Calculated properties

Q: What does DFT (r2SCAN) give for substitutional Cl (ClSi) in Si (most stable configuration of each charge state)?
A: The defect relaxation volume in charge state +2 at E_F = E_VBM is 11.4 Å³, the relaxation volume in charge state +2 with the Fermi level at the conduction band minimum is 5.7 Å³, the (dE_f/dε_∥)_min over orientations, (001) biaxial strain, tension positive, q = +2, E_F = E_VBM is -100 meV/%, the largest (most positive) strain derivative of the formation energy among defect orientations, (001) biaxial tension, charge state +2, Fermi level at the valence band maximum is -62 meV/%, the minimum ∂E_form/∂ε over orientations, uniaxial tension along [110] with lateral relaxation, charge state +2, Fermi level at E_v is -46 meV/% and the max. dE_f/dε over orientations (uniaxial stress ∥ [110], tensile ε > 0, q = +2, E_F = E_VBM) is -12 meV/%.